crystal & symmetry & theory & electron density of states mass [m_e] & effective density of conduction states at 300 K [per cm³] & distance to the next conduction band [eV] & hole mass [m_e] & hole density of states mass [m_e] & effective density of valence states at 300 K [per cm³] \\
\hline
BaIn2Te4 & Cccm & r2SCAN+rVV10 & 0.28 & 3.7e+18 & 0.92 & 0.84 & 1.7 & 5.4e+19 \\